Computed values

* BiSc3N (Pm-3m, No. 221): DFT-PBEsol elastic shear modulus 56 GPa, E 143 GPa
* Na2SbAsSe4 (P1, No. 1): DFT-r2SCAN electronic part of the relative permittivity at the r²SCAN level 7.65
* CuNaCs3SiAs3 (P-6, No. 174): r²SCAN with independent particles and HSE06's gap, where absorption reaches 1 per μm (remark: by direct transitions alone, 0.12 eV above the indirect gap) E(α = 1 μm⁻¹) 1.28 eV
* AlZn3 (Pm-3m, No. 221): DFT-r2SCAN vF (rms) 16.19 10⁵ m/s, a-axis plasma energy ħω_p 11.42 eV, plasma energy along the b direction 11.42 eV, plasma frequency ωp along c 11.42 eV
* BaCd2Sb2 (Pnma): DFT-r2SCAN mass per unit volume 6.26 g cm⁻³, E_hull (compound itself excluded from the hull) 26 meV atom⁻¹, cohesive energy of the solid 2.53 eV/atom
* In9Ni2K (P6/mmm, No. 191): DFT-r2SCAN mass per unit volume 6.88 g cm⁻³, E_hull (compound itself excluded from the hull) 11 meV atom⁻¹, cohesive energy of the solid 2.84 eV/atom, DOS(EF) 0.30 per eV per atom
* VTlTeO6 (Cc, No. 9): r²SCAN+U elastic shear modulus 74 GPa, E 182 GPa
* CdPtO3 (Cmcm): DFT-HSE06 volume per atom 11.3 Å³ per atom
* Al2Ti2GeO9 (C2/c): DFT-r2SCAN volume per atom 9.6 Å³ per atom
* CuB3P2S2 (P-4m2, No. 115): DFT-HSE06 net spin moment 0.00 Bohr magnetons per atom
* TiSe2O6 (P21/c, No. 14): r²SCAN+rVV10 mass per unit volume 3.95 g cm⁻³, E_hull (compound itself excluded from the hull) 17 meV atom⁻¹, cohesive energy of the solid 4.71 eV/atom
* Cd7MgTe16 (P-1, No. 2): DFT-r2SCAN volume per atom 31.2 Å³ per atom
* InBiSe (Pnma, No. 62), temperature: 600, bands: hse06, carriers: electrons, doping: 19: AMSET without the carriers' screening of phonons (r²SCAN's bands fitted to HSE06's, with spin-orbit coupling) electron mobility at 600 K (AMSET) 274 cm²/(V s), AMSET-calculated n-type mobility at 600 K along the axis with the second-highest mobility 247 cm²/(V s), relative contribution of polar optical phonons to electron scattering in the pure crystal at 600 K 95 %, intrinsic electron–polar-phonon scattering rate at 600 K 37.4 per ps, μn from AMSET at 600 K and 10¹⁹ electrons/cm³ 197 cm²/(V s), electrical conductivity σ calculated with AMSET for 10¹⁹ cm⁻³ electron doping at 600 K 316 S/cm
* phenakite-type lithium zinc vanadate: r²SCAN+U volume per atom 13.0 Å³ per atom
* Ba2Pt5Au (P2/m): DFT-r2SCAN net spin moment 0.00 Bohr magnetons per atom
* silver metasilicate (Ag2SiO3) (Cmc21, No. 36): DFT-r2SCAN net spin moment 0.00 Bohr magnetons per atom